Simulation summary

When Cd2Zn2Te3Se (space group C2) is calculated with HSE06+D3, the E_form is -0.56 eV atom⁻¹.